Computed values

Compound & Space group & Case & Theory & Remark & Result \\
\hline
Ca2MgIn3Zn8 & P-4m2, no. 115 & - & MS0 & doubtful: it includes the strain energy of another functional's geometry & E_form -0.1 eV/atom \\
K2RuBr6 (1 1 0) surface & C2/m, no. 12 & film 11.7 angstroms in thickness & r²SCAN+D3(BJ) & - & E_surf 0.2 J m⁻² \\
Ca2WO5 & C2, no. 5 & - & LAK & - & calculated E_gap 3.9 eV \\
LiSr2SiO4F & P21/m & Sn substituting for Si, 1 in 4 & PBEsol & - & average distance from the impurity site to the 4 nearest atoms 1.968 Å; relative change in volume per atom 4.061 % \\
MgAg3Ga3 & R-3m & - & HSEsol & - & DOS within ~0.4 eV of EF 0.272 states/eV per atom \\
Fe3ZnAl4 & P4/mmm, no. 123 & Al_Fe^0 (site 1 of 3), 32 atoms per supercell & r2SCAN & doubtful & DOS within ~0.4 eV of EF 0.527 states/eV per atom; spin polarization near the Fermi level -38.03 %; net magnetic moment of the simulation cell (spin only) 14.03 Bohr magnetons; maximum local spin moment 2.381 Bohr magnetons \\
YTaO4 & Pmn21 & (100) surface, 8.9 Å film & r²SCAN+rVV10 & - & E_vac − E_VBM 5.3 eV \\
NaMg2AlS4 & I-42m, no. 121 & In_Al, 1 out of 8 & PBEsol & - & substitutional energy 1.5 eV \\
CdHg3S2Te2 & R3m, no. 160 & - & Stillinger-Weber (force field) & - & isotropic shear modulus μ (Hill approximation) 18.26 GPa; polycrystalline Young's modulus (Hill) 48.97 GPa; second-order elastic constant C11 75.44 GPa; second-order elastic constant C12 39.09 GPa; second-order elastic constant C13 37.32 GPa; second-order elastic constant C33 83.98 GPa \\
LiCrSe2 (11-20) surface & R-3m, no. 166 & film 7.3 angstroms in thickness & HSE06 & - & electron affinity (EA) 4.5 eV \\
MgPtIn (1 0 0) surface & I4mm, no. 107 & film 15.6 angstroms in thickness & HSE06 & - & DOS within ~0.2 eV of EF 0.209 states/eV per atom \\
CaPd2Ga3 & P6/mmm & - & HSE06 & - & DOS within ~0.4 eV of EF 0.349 states/eV per atom \\